Task: estimate the r²SCAN+rVV10 result for electron self-trapping in SnAg2Se2S (space group Cmc21, #36) (remark: no self-trapped carrier was found).
Answer: trapping energy 0.00 eV

Task: estimate the r²SCAN+rVV10 result for the 1T-PdTe2 (01-11) surface (Te termination above Pd).
Answer: outer atoms move out from slab middle (Te) -0.20 Å

Q: What does r2SCAN give for a (11-21) slab of Dy-Pd-Zn compound DyPdZn (space group P-62m, #189) (PdZn termination above Dy)?
A: The work function is 3.77 eV.

Q: What does r2SCAN give for a (110) slab of strontium calcium fluoride (SrCa3F8) (space group Pm-3m, #221) (Ca2F4 termination above SrCaF4, from the bulk band edges)?
A: The ionization energy is 7.88 eV.